PET-OMAD-S (machine-learned potential) run on CdMgPtSb (F-43m) finished: volume = 19.5 Å³/atom
DFT-r2SCAN run on CsRb2InBr3Cl (Pm, no. 6), +0.8% biaxial strain in the (001) plane (remark: without LO-TO splitting) finished: top optical phonon = 135 cm-1
DFT-PBEsol run on Pt2B (P63/mmc, no. 194), +3.38% shear strain between [0001] and [11-20] finished: density of states within about 0.2 eV of the Fermi level = 0.579 states/eV per atom, energy relative to the unstrained cell = -0.149 meV/atom, shear stress = -0.028 GPa
rev-vdW-DF2 run on HfZrSn2Se8 (I-4m2, no. 119) finished: density of states within about 0.4 eV of the Fermi level = 0.360 states/eV per atom